NbFe4Au [No. 216] was studied in r2SCAN, where its ε2 at 0.5 eV excluding the intraband (Drude) term equals 49, its ε2 at 0.75 eV excluding the intraband (Drude) term equals 69, its ε2 at 1 eV excluding the intraband (Drude) term equals 58, its ε2 at 1.25 eV excluding the intraband (Drude) term equals 39, its ε2 at 1.5 eV excluding the intraband (Drude) term equals 35 and its ε2 at 2 eV excluding the intraband (Drude) term equals 24.